compound & symmetry & system & method & result \\
\hline
MoNi$_{9}$Ga$_{2}$ & #123 & - & r2SCAN & DOS near E$_{F}$ (about ±0.4 eV) 0.685 states/eV per atom \\
TiClI$_{2}$ & #40 & - & HSE06+D3(BJ) & DOS near E$_{F}$ (about ±0.4 eV) 0.030 states/eV per atom; spin polarisation near the Fermi level 98.68 %; maximum spin magnetic moment on a single atom 0.896 Bohr magnetons \\
La2Cu3Ga6 & P31m & neutral Ga vacancy (3-fold site), 33-atom cell & PBEsol & DOS near E$_{F}$ (about ±0.4 eV) 0.532 states/eV per atom \\
Co$_{3}$Ag$_{2}$Al$_{3}$ & #5 & neutral aluminum antisite on the silver site (next to 2 Ag, 6 Al and 4 Co), 32-atom simulation cell, with respect to the elemental phases & PBEsol & formation enthalpy -0.47 eV \\